Computed values

When GeTiO<sub>4</sub> (Cc) (biaxially strained by +2% in the (100) plane, cell otherwise fixed) is calculated with GW (G₀W₀@r²SCAN), the calculated band-gap energy is 7.12 eV.